one-shot HSE06 on r2SCAN+rVV10 orbitals and geometries run on unsupported (100) nanosheet comprising 8 cationic layers of t-HfO₂ (P42/nmc), indexed on a 3.6 × 3.6 × 5.2 Å cell, with 3 × (O replaced by NH) on each face per 37 Å² cell (remark: not checked against measurements; it may have no barrier to the lower form; only metastable) finished: E_surf (mean of both faces, relative to the crystal and free NH3 and H2O at 0 K) = 2.6 J/m², excess energy over the bulk monoclinic (P21/c) polymorph and free NH₃ and H₂O molecules at 0 K = 906.5 meV per cation
RPBE//rev-vdW-DF2 run on SiCl₃N(CH₃)₂(ads) → SiCl₂N(CH₃)₂(ads) + Cl(ads) on Si-terminated IrSi(011) (axes b < a < c) finished: transition-state energy referenced to the vapour-phase reactant = 0.83 eV
ωB97X-D3(BJ) run on encounter complex in the gas-phase protolytic reaction of SiHCl₃ with HN(CH₃)₂ yielding SiHCl₂N(CH₃)₂ and HCl, singlet finished: ΔS(298 K, 1 bar) relative to separated reactants = -165.1 J/(mol K), Σq_Hirshfeld (atoms of reactant 1) = -0.25 e
r2SCAN+rVV10//rev-vdW-DF2 run on the reaction (CH3)3CNH2* → CH3C(CH3)CH3* + NH2* on Mo/N-terminated β-Mo2N(001) (remark: not checked against measurements) finished: energy change of the surface reaction, each species adsorbed on its own = -0.43 eV
optB88-vdW//rev-vdW-DF2 run on the reaction BHN(C(CH3)(NCH3))(CH3)* → BN(C(CH3)(NCH3))(CH3)* + H* on Ru(10-15) (remark: the same calculation in rev-vdW-DF2 missed its lab check; a bond is so stretched that an adsorbate may be little more than its pieces) finished: reaction barrier measured from the adsorbed reactant = 0.03 eV
r2SCAN+rVV10 run on rutile TiO₂, (100) film at +1% biaxial strain, space group C2/m, the ideal rutile cell's axes (remark: not checked against measurements; functionals disagree on whether it's polar; its symmetry isn't settled; undoped rutile TiO2 comes out much too soft) finished: polarization P from ionic displacements and formal charges = 0.0 μC/cm2
PBE0-D3(BJ)//ωB97X-D3(BJ) run on gas-phase dissociative ionization e⁻ + TaEtCl2 → TaEtCl⁺ (rearranged) + Cl + 2 e⁻ (remark: not checked against measurements; a ground state's spin is unsure) finished: Eth (thermochemical, 0 K) = 11.63 eV
r²SCAN run on amorphous phase of In-Ga-Zn-O with 1:2:1 cation stoichiometry, Zn atom (neighbours O at 1.87, 1.93 and 1.93 Å; nearest metal Ga at 3.13 Å; 2.02 Å from the defect) at an O vacancy holding two H (charge +1; as H2; the missing O was bonded to 1 In, 1 Ga and 1 Zn; nearest metals Ga at 2.0 Å, Zn at 2.0 Å, In at 2.9 Å, Ga at 3.1 Å and Ga at 3.2 Å) (remark: a learned potential made the glass; this form is never the stable one in HSE06) finished: site-projected s spin magnetisation (PAW sphere) = 0.018 electrons, np↑ − np↓ within the atomic PAW sphere = 0.027 electrons, l = 2 spin population in the atom's PAW augmentation sphere = 0.012 electrons
TASK on r2SCAN geometries run on Ge (Fd-3m) doped with 1.56 at.% substitutional P (6.8×10²⁰ cm⁻³), periodic array of neutral dopants, at the undoped r2SCAN lattice, no spin-orbit coupling, conduction band edge taken at L (remark: not checked against measurements) finished: number of free electrons per dopant atom = 1
r²SCAN run on amorphous InGaZnO4, 13 non-hydroxyl O atoms (those within 4 Å of the defect) at interstitial H (charge +1; as a hydroxyl; nearest metals Ga at 2.3 Å, In at 2.6 Å, Ga at 2.6 Å, Zn at 2.7 Å and Ga at 2.9 Å) (remark: not checked against measurements; a learned potential made the glass; without the cell's charged background, about 0.2 eV higher per unit of positive charge) finished: average defect-induced change in the initial-state O 1s binding energy of the same atoms = 0.12 eV
HSE run on quartz (SiO₂) (space group P3₂21), interstitial Zr, in the lowest form on its migration path (remark: not checked against measurements) finished: ΔV_rel (q = +2, EF = EV) = 8.3 Å3, relaxation volume ΔV_rel of the +2 charge state, Fermi energy at the conduction band edge = 41.9 Å3
ωB97X-D3(BJ) run on gaseous Ti(NMe2)(OH)⁺, doublet, cation of: (dimethylamido)(hydroxo)titanium finished: Ti partial atomic charge (Hirshfeld) = 0.93 e, dimethylamido ligand charge (Hirshfeld) = 0.18 e, Hirshfeld charge of the hydroxo ligand = -0.11 e, Hirshfeld spin population on the Ti atom = 1.02, NMe2 Hirshfeld spin population = -0.02, Hirshfeld spin density on the hydroxide ligand = 0.01
B2GP-PLYP-D3(BJ)//ωB97X-D3(BJ) run on dissociative electron capture by gaseous IrFCl₂ to give IrCl₂ + F⁻ (remark: not checked against measurements) finished: Eth (thermochemical, 0 K) = -0.17 eV
r²SCAN run on amorphous phase of In-Ga-Zn-O with 1:1:4 cation stoichiometry, Ga atom (bonded to 4 O; 3.32 Å from the defect) at interstitial H (charge -1; as H on metal; nearest metals Zn at 1.6 Å, Zn at 1.9 Å, Zn at 2.6 Å, Zn at 2.8 Å and Zn at 2.9 Å) (remark: such values missed their lab check; a learned potential made the glass; usually not the lowest form at this charge; includes a lasting rearrangement of the glass) finished: ⁷¹Ga quadrupolar coupling constant C_Q = 23.4 MHz, η (EFG) = 0.59
ωB97M-V/SMD//B3LYP-D4 run on HF₂⁻ attack on Si(OH)F₂-OH in aqueous solution with Si–O bond cleavage, 3 further explicit waters, etchant at 1 mol/L, associative path (remark: this method missed its lab check) finished: free energy of the pre-reaction complex with respect to the isolated reactants at 25 °C = 2.3 kJ mol⁻¹, G_rel of the 1st TS (forming Si–F bond, 25 °C, zero at separated reactants) = 15.1 kJ mol⁻¹, relative Gibbs energy of intermediate 1 (adduct, 25 °C, separated reactants = 0) = -7.5 kJ mol⁻¹, ΔG(TS2, Si–O formation + H transfer) vs. separated reactants at 25 °C = 22.5 kJ mol⁻¹, ΔG of the second intermediate vs. separated reactants (adduct, 25 °C) = 13.2 kJ mol⁻¹, Gibbs energy ΔG at 25 °C of transition state 3 (silicon–oxygen bond cleavage accompanied by hydrogen transfer) referenced to infinitely separated reactants = 22.9 kJ mol⁻¹
harmonic transition-state theory on r2SCAN+rVV10//rev-vdW-DF2 run on reaction of adsorbed RhCl₃ with adsorbed Al to form adsorbed RhCl₂ and adsorbed AlCl on Al/Rh-terminated RhAl(110) (remark: the same calculation in rev-vdW-DF2 missed its lab check on barriers; no saddle was found on the path) finished: log10 of the reverse rate constant in s⁻¹ at 300 °C, per site at unit coverages = -2.1
LC-ωPBE-D3(BJ)/SMD//B3LYP-D4 run on Si–Ge bond cleavage in SiH(GeH₃)F-GeH₃ (a cluster model of SiGe) by HF₂⁻ in aqueous solution, 3 further explicit waters, etchant at 1 mol/L, associative path (remark: this method missed its lab check; the change with temperature is unreliable; rough, as its top isn't a saddle; B3LYP-D4 and ωB97M-V disagree, so the saddle may be misplaced; ωB97M-V's barriers for Ge and SiGe are far above those from measured etch rates) finished: log10(k_Eyring/s⁻¹) per bond at 80 °C with 1 mol/L etchant = 0.0
r2SCAN+rVV10 run on Be-alloyed rock-salt MgO containing 4 Be in place of Mg per 16 formula units, one quasi-random cell, (001) film at +1% biaxial strain, space group P1, pseudocubic axes a ≤ b (remark: not checked against measurements; includes local shifts around the defects) finished: average polar shift of Mg in the a direction = 0.051 angstrom, average polar shift of Mg in the b direction = 0.055 angstrom, mean polar off-centring of magnesium along the c axis = 0.068 angstrom, polarization P from ionic displacements and formal charges = 52.5 μC/cm2
r2SCAN+rVV10//rev-vdW-DF2 run on WOBr₂* → WBr₂* + O* on W(110) (remark: the same calculation in rev-vdW-DF2 missed its lab check) finished: reaction barrier measured from the adsorbed reactant = 0.26 eV
rev-vdW-DF2 run on elementary step SiF₂* → SiF* + F* on O-covered Mo(110) with 10.7 preadsorbed O atoms per nm², 1.12 nm² cell (remark: this method missed its lab check on clean surfaces' barriers; the layer has a lower arrangement that the search missed; the layer rearranges into a higher form than its reference, and a lower one may exist) finished: Ea,rev (from separately adsorbed products) = 1.09 eV, transition-state energy relative to that on the clean surface, both referenced to the gas phase = 1.12 eV
transition-state theory on r2SCAN+rVV10 run on TiN(111) covered by a complete O layer continuing the N sublattice, with H on one third of the O atoms, reaction O-H* + MoO2Cl2 → O-MoO2Cl* + HCl at a full inhibitor layer of trimethoxy(propyl)silane (bound by Si(nPr)(OMe)3 + H* → SiC5H13O2* + CH4O; 1.8 per nm²), less one molecule per cell,, 1.62 nm² cell, gas at 10 Pa (remark: not checked against measurements; from a constrained structure, not a true saddle; the products lie above the transition state; with estimated vibrations) finished: log10 of the reactive uptake coefficient at 400 °C = 0.0
ωB97M-V//ωB97X-D3(BJ) run on gas-phase ion-pair formation e⁻ + Rh(MeCp)(C2H4) → Rh(C2H4)⁺ + MeCp⁻ + e⁻ (remark: not checked against measurements) finished: Eth (thermochemical, 0 K) = 8.56 eV
B2GP-PLYP-D3(BJ)//ωB97X-D3(BJ) run on gas-phase dissociation GeH2Me → GeH2 + CH3 (remark: not checked against measurements) finished: bond dissociation energy (BDE) at 0 K = 2.15 eV
RPBE on rescaled r2SCAN geometries run on AlOs (space group Pm3̄m), one C atom captured by the Al monovacancy, C next to 4 Os and 1 Al, including the vacancy's formation, C taken from diamond, removed Al referred to the pure element (remark: not checked against measurements) finished: solution energy E_sol excluding zero-point energy = 3.70 eV